First-principles data

r²SCAN+rVV10 gives the (110) face of AlInMgTe4 in I-4 (remark: may be polar) a surface energy of 0.59 J/m^2. r2SCAN gives the (001) surface of Ba4Mg4SbAs3F4 in P4mm (remark: may be polar) a surface energy of 0.79 J/m^2. r2SCAN gives the (100) surface of Gd3Al5O12 in Ia-3d a surface energy of 1.74 J/m^2. r²SCAN+rVV10 predicts that the (112) face of SnPbK2Cl6 in P21/c has a surface energy of 0.21 J/m^2. PBEsol gives the (111) face of Mo7Al5N14 in Cmcm a surface energy of 2.75 J/m^2. r2SCAN gives the (213) face of ZnNi2Fe in I4/mmm a surface energy of 2.22 J/m^2. r2SCAN predicts that the (110) face of MgAg2SiSe3S in Cm (remark: perhaps lowered by a distortion) has a surface energy of 0.38 J/m^2. r²SCAN+rVV10 predicts that the (102) surface of SrZnO2 in Pnma has a surface energy of 1.35 J/m^2. r²SCAN+rVV10 gives the (001) face of SnHgAg2TeS3 in Cm a surface energy of 0.37 J/m^2. r²SCAN+rVV10 predicts that the (011) face of Ga2InS4 in Imm2 has a surface energy of 0.53 J/m^2. r2SCAN gives the (023) face of GaHf4C2 in Cmcm a surface energy of 2.15 J/m^2. r2SCAN predicts that the (01-1) face of WTa35N18 in P1 has a surface energy of 2.80 J/m^2.